Simulation summary

Within r²SCAN, SrCuScSe3 (Cmcm) is found to have a formation enthalpy of -1.69 eV/atom.